RbPtCu5AlAs2 [P3m1] was studied in DFT-r2SCAN, where its formation energy per atom equals -0.31 eV/atom.
RhZnAl<sub>2</sub> [P6<sub>3</sub>/mmc, #194] was studied in DFT-r2SCAN, where its formation energy per atom equals -0.59 eV/atom.
Within optB86b-vdW, Zr<sub>2</sub>TeI<sub>2</sub> [P6<sub>3</sub>/mmc, #194] is found to have a formation energy per atom of -0.93 eV/atom.
NaPd<sub>2</sub>PtGeSi [Imm2, #44] was studied in DFT-r2SCAN, where its formation energy per atom equals -0.60 eV/atom.
Within DFT-HSE06, Hg2GeSiP4 [I-4] is found to have a formation energy per atom of -0.08 eV/atom.
Within r2SCANh, Ga<sub>32</sub>As<sub>8</sub>P<sub>23</sub>N [I-42m, #121] is found to have a formation energy per atom of -0.51 eV/atom.
La<sub>4</sub>Nd<sub>2</sub>O<sub>9</sub> [C2/m, #12] was studied in DFT-r2SCAN, where its formation energy per atom equals -3.66 eV/atom.
Within DFT-r2SCAN, W<sub>3</sub>Mo<sub>2</sub>N<sub>6</sub> [P6<sub>3</sub>/mcm, #193] is found to have a formation energy per atom of -0.46 eV/atom.
Pb<sub>7</sub>PdCr<sub>8</sub>O<sub>32</sub> [P1, #1] was studied in DFT-r2SCAN, where its formation energy per atom equals -1.69 eV/atom.
AcWN<sub>3</sub> [R3m, #160] was studied in DFT-r2SCAN, where its formation energy per atom equals -1.20 eV/atom.
BiSbO<sub>2</sub>S [C2/m, #12] was studied in DFT-r2SCAN, where its formation energy per atom equals -1.03 eV/atom.
Within DFT-r2SCAN, Ta2WRe4Al [I4/mmm] is found to have a formation energy per atom of -0.33 eV/atom.
Within DFT-r2SCAN, RbSc2B2O2 [P-6m2] is found to have a formation energy per atom of -1.96 eV/atom.
Sc<sub>4</sub>Nb<sub>4</sub>F<sub>27</sub> [P-1, #2] was studied in DFT-r2SCAN, where its formation energy per atom equals -3.66 eV/atom.
In experiments on CaSn (Cmcm), the formation enthalpy is -38 kcal/mol (298 K). CaSn [Cmcm, #63] was studied in DFT-r2SCAN, where its formation energy per atom equals -0.75 eV/atom.
Hf2Ru5Ga2 [P-3m1] was studied in DFT-r2SCAN, where its formation energy per atom equals -0.51 eV/atom.
Measurements on As2S3 (orpiment, P21/c) find a formation enthalpy of -83 kJ/mol (single crystal, 298 K). Within r2SCAN+rVV10, As2S3 [Pmn21] is found to have a formation energy per atom of -0.15 eV/atom.
Within r2SCAN+rVV10, silver mercury tin telluride (Ag₂HgSnTe₄) [I4̄, tetragonal] is found to have a formation energy per atom of -0.14 eV/atom.
HgZn2Te3 [Imm2] was studied in r2SCAN+rVV10, where its formation energy per atom equals -0.41 eV/atom.
Ti2RuIr2GeSi [I212121] was studied in DFT-r2SCAN, where its formation energy per atom equals -0.89 eV/atom.
LaTe<sub>2</sub> [C2/m, #12] was studied in DFT-r2SCAN, where its formation energy per atom equals -1.57 eV/atom.
Within DFT-r2SCAN, PbHg10Ge4Te20 [I-4] is found to have a formation energy per atom of -0.14 eV/atom.
Within DFT-r2SCAN, Nb8O9N7 [Pmm2] is found to have a formation energy per atom of -2.02 eV/atom.
Within DFT-r2SCAN, Sc4SeS3 [Cmmm] is found to have a formation energy per atom of -2.04 eV/atom.
Within r2SCAN+U, Cs<sub>3</sub>Mo<sub>2</sub>O<sub>8</sub> [C2/m, #12] is found to have a formation energy per atom of -2.02 eV/atom.
Zr<sub>8</sub>GeSi<sub>7</sub> [Pm, #6] was studied in DFT-PBEsol, where its formation energy per atom equals -1.01 eV/atom.
Within DFT-r2SCAN, ZrPdAu [Pnma] is found to have a formation energy per atom of -0.79 eV/atom.
Within HSEsol, BaSr(CN2)2 [R-3m] is found to have a formation energy per atom of -0.87 eV/atom.
Sc<sub>9</sub>Zr<sub>4</sub>Re<sub>23</sub> [P31m, #157] was studied in DFT-r2SCAN, where its formation energy per atom equals -0.37 eV/atom.
When BeCl2 (Ibam) is measured, the formation enthalpy is -494 kJ/mol (SiS2 type). α-BeCl<sub>2</sub> was studied in HSE06+D3, where its formation energy per atom equals -1.59 eV/atom.
In experiments on AlPO4 (phase not stated), the formation enthalpy is -1733.8 kJ/mol (single crystal, 298 K). CrVO4-type AlPO<sub>4</sub> was studied in DFT-r2SCAN, where its formation energy per atom equals -2.81 eV/atom.
Within DFT-r2SCAN, Cs2P2S6 [Immm] is found to have a formation energy per atom of -0.85 eV/atom.